DFT results

We ran RPA on RPBE's orbitals, for r²SCAN's lowest face on tetragonal MoTa2 [I4/mmm] and found that its RPA surface energy is 2.97 J/m^2.
When rhombohedral BiSb3Te3 [R-3m] is calculated with r²SCAN+rVV10, the lowest E_f (antisite pair) is -0.01 eV.